Within rVV10, a freestanding sheet of 2H-niobium disulfide (1 monolayer) is found to have an electronic DOS in a window of about ±0.2 eV centered on the Fermi energy of 0.982 states/eV per atom.

A sheet of ZnGeSb2 (P-4m2) (2 layers) was studied in rev-vdW-DF2, where its electronic DOS in a window of about ±0.2 eV centered on the Fermi energy equals 0.368 states/eV per atom.

C54-titanium disilicide(0 0 1) (8.5 Å slab) was studied in GGA-PBEsol, where its electronic DOS in a window of about ±0.2 eV centered on the Fermi energy equals 0.771 states/eV per atom.

Within r²SCAN, TaNbAsP (Imm2) is found to have an electronic DOS in a window of about ±0.2 eV centered on the Fermi energy of 0.129 states/eV per atom.

A freestanding sheet of W₂HfMoS₄Se₄ (Pm) (2L) was studied in r²SCAN+rVV10, where its electronic DOS in a window of about ±0.2 eV centered on the Fermi energy equals 0.360 states/eV per atom.

The (11-20) surface of FePd (R-3m) (9.3 Å film) was studied in optB88-vdW, where its electronic DOS in a window of about ±0.2 eV centered on the Fermi energy equals 0.874 states/eV per atom, its near-EF spin polarization equals -66.32 % and its highest spin magnetic moment among all atomic sites equals 2.978 μ_B.

A (001) slab of tantalum carbide (thickness ~11 Å, Nb replacing the outermost Ta atoms) was studied in r²SCAN, where its electronic DOS in a window of about ±0.2 eV centered on the Fermi energy equals 0.314 states/eV per atom.

The (11-20) surface of PbSiGe2 (R3m) (10.4 Å film) was studied in LDA, where its electronic DOS in a window of about ±0.2 eV centered on the Fermi energy equals 0.269 states/eV per atom.

A (001) film of NiSi (about 11 Å thick) was studied in GGA-PBEsol, where its electronic DOS in a window of about ±0.2 eV centered on the Fermi energy equals 0.362 states/eV per atom.

Within GGA-PBE, the (110) surface of L10 NiPt (P4/mmm) (7.7 Å film) is found to have an electronic DOS in a window of about ±0.2 eV centered on the Fermi energy of 1.653 states/eV per atom, a near-EF spin polarization of -53.61 % and a highest spin magnetic moment among all atomic sites of 0.789 μ_B.

Within r²SCAN, TiNbO₄(1 0 0) (I4̄m2) (3.9 Å slab) is found to have an electronic DOS in a window of about ±0.2 eV centered on the Fermi energy of 0.401 states/eV per atom, a highest spin magnetic moment among all atomic sites of 0.001 μ_B and a near-EF spin polarization of 22.83 %.

Pd₂Au(0 0 1) (Cmcm) (7.9 Å slab) was studied in revPBE, where its electronic DOS in a window of about ±0.2 eV centered on the Fermi energy equals 1.247 states/eV per atom.